First-principles data

We ran rev-vdW-DF2 on an adsorbed tin cluster of 3 atoms on clean GaN(10-10) (most stable structure located, not reacted with the substrate) (remark: the same calculation in r2SCAN+rVV10 missed its lab check; the program warned about an electronic state) and found that its binding energy per atom relative to free atoms (positive = bound) is 3.34 eV.